With AMSET without the carriers' screening of phonons (r2SCAN's bands fitted to HSE06's, with spin-orbit coupling), we obtain for Ga2Se5 (Pnn2) (temperature: 900, bands: hse06, carriers: holes, doping: 19) a Seebeck coefficient with 10¹⁹ holes per cm³ at 900 K by AMSET of 426 μV/K, a peak power factor with holes at 900 K by AMSET of 1.9 μW/(cm K²), a peak power factor with holes at 900 K by AMSET along the best axis of 5.1 μW/(cm K²), a ratio of the best axis's peak power factor with holes at 900 K by AMSET to the worst axis's at that doping of 30.8 and a peak figure of merit with holes at 900 K for an assumed lattice of 0.16.

Calculations on Ca$_6$CBi$_2$ (Fm$\bar{3}$m) (temperature: 900, bands: hse06, carriers: holes, doping: 19) with AMSET without the carriers' screening of phonons (r2SCAN's bands fitted to HSE06's, with spin-orbit coupling) yield a Seebeck coefficient with 10¹⁹ holes per cm³ at 900 K by AMSET of 44 μV/K, a peak power factor with holes at 900 K by AMSET of 9.5 μW/(cm K²), a peak power factor with holes at 900 K by AMSET along the best axis of 9.5 μW/(cm K²), a ratio of the best axis's peak power factor with holes at 900 K by AMSET to the worst axis's at that doping of 1.0 and a peak figure of merit with holes at 900 K for an assumed lattice of 0.75.

Calculations on Ag2MgGeS4 (I-42m) (temperature: 900, bands: hse06, carriers: holes, doping: 19) with AMSET without the carriers' screening of phonons (r2SCAN's bands fitted to HSE06's, with spin-orbit coupling) yield a Seebeck coefficient with 10¹⁹ holes per cm³ at 900 K by AMSET of 568 μV/K, a peak power factor with holes at 900 K by AMSET of 8.9 μW/(cm K²), a peak power factor with holes at 900 K by AMSET along the best axis of 11.0 μW/(cm K²), a ratio of the best axis's peak power factor with holes at 900 K by AMSET to the worst axis's at that doping of 2.2 and a peak figure of merit with holes at 900 K for an assumed lattice of 0.59.

Calculations on In2GeS (I-42d) (temperature: 900, bands: hse06, carriers: holes, doping: 19) with AMSET without the carriers' screening of phonons (r2SCAN's bands fitted to HSE06's, with spin-orbit coupling) yield a Seebeck coefficient with 10¹⁹ holes per cm³ at 900 K by AMSET of 391 μV/K, a peak power factor with holes at 900 K by AMSET of 36.4 μW/(cm K²), a peak power factor with holes at 900 K by AMSET along the best axis of 40.3 μW/(cm K²), a ratio of the best axis's peak power factor with holes at 900 K by AMSET to the worst axis's at that doping of 1.2 and a peak figure of merit with holes at 900 K for an assumed lattice of 1.73.

With AMSET without the carriers' screening of phonons (r2SCAN's bands fitted to HSE06's, with spin-orbit coupling), we obtain for In4S3 (Pnma) (temperature: 900, bands: hse06, carriers: holes, doping: 19) a Seebeck coefficient with 10¹⁹ holes per cm³ at 900 K by AMSET of 520 μV/K, a peak power factor with holes at 900 K by AMSET of 1.6 μW/(cm K²), a peak power factor with holes at 900 K by AMSET along the best axis of 2.0 μW/(cm K²), a ratio of the best axis's peak power factor with holes at 900 K by AMSET to the worst axis's at that doping of 1.6 and a peak figure of merit with holes at 900 K for an assumed lattice of 0.14.

Calculations on LiBaH3 (Pm-3m) (temperature: 900, bands: hse06, carriers: holes, doping: 19) with AMSET without the carriers' screening of phonons (r2SCAN's bands fitted to HSE06's, with spin-orbit coupling) yield a Seebeck coefficient with 10¹⁹ holes per cm³ at 900 K by AMSET of 366 μV/K, a peak power factor with holes at 900 K by AMSET of 8.3 μW/(cm K²), a peak power factor with holes at 900 K by AMSET along the best axis of 8.3 μW/(cm K²), a ratio of the best axis's peak power factor with holes at 900 K by AMSET to the worst axis's at that doping of 1.0 and a peak figure of merit with holes at 900 K for an assumed lattice of 0.56.

With AMSET without the carriers' screening of phonons (r2SCAN's bands fitted to HSE06's, with spin-orbit coupling), we obtain for ZrIBr (Cm) (temperature: 900, bands: hse06, carriers: holes, doping: 19) a Seebeck coefficient with 10¹⁹ holes per cm³ at 900 K by AMSET of 465 μV/K, a peak power factor with holes at 900 K by AMSET of 52.3 μW/(cm K²), a peak power factor with holes at 900 K by AMSET along the best axis of 85.8 μW/(cm K²), a ratio of the best axis's peak power factor with holes at 900 K by AMSET to the worst axis's at that doping of 60.5 and a peak figure of merit with holes at 900 K for an assumed lattice of 2.61.

With AMSET without the carriers' screening of phonons (r2SCAN's bands fitted to HSE06's, with spin-orbit coupling), we obtain for Li$_2$HfTiIr$_2$GeSi (R3m) (temperature: 900, bands: hse06, carriers: holes, doping: 19) a Seebeck coefficient with 10¹⁹ holes per cm³ at 900 K by AMSET of 605 μV/K, a peak power factor with holes at 900 K by AMSET of 58.6 μW/(cm K²), a peak power factor with holes at 900 K by AMSET along the best axis of 59.5 μW/(cm K²), a ratio of the best axis's peak power factor with holes at 900 K by AMSET to the worst axis's at that doping of 1.0 and a peak figure of merit with holes at 900 K for an assumed lattice of 2.14.